Calculations on Zn$_{2}$CaBa$_{2}$As$_{2}$F$_{4}$ [I4/mmm] with DFT (r2SCAN) yield an energy of formation of -2.67 eV per atom.

Calculations on Sn$_{3}$In$_{10}$Tl$_{2}$Te$_{19}$ [C2] with r2SCAN+rVV10 yield an energy of formation of -0.38 eV per atom.

With DFT (r2SCAN), we obtain for Be$_{2}$Fe [P-62m] (spin polarization neglected) an energy of formation of 0.23 eV per atom.

With DFT (r2SCAN), we obtain for NbKO$_{2}$F$_{2}$ [Ama2] an energy of formation of -3.11 eV per atom.

With r2SCAN+rVV10, we obtain for Ga$_{2}$S [P6$_{3}$/mmc] an energy of formation of -0.20 eV per atom.

Calculations on AuPdLi$_{2}$ [Fm-3m] with DFT (r2SCAN) yield an energy of formation of -0.49 eV per atom.

Calculations on Tm₂SnS₅ [Imm2, #44] with hybrid DFT (HSE06) yield an energy of formation of -1.58 eV per atom.

Calculations on Rh$_{4}$Ru$_{7}$Li [P-6m2] (spin polarization neglected) with DFT (r2SCAN) yield an energy of formation of -0.01 eV per atom.